Within r2SCAN, trirutile-type magnesium ditantalate is found to have an E$_f$ of -3.13 eV/atom.
Cs$_2$NaLaAs$_2$ (#72) was studied in r2SCAN, where its E$_f$ equals -0.92 eV/atom.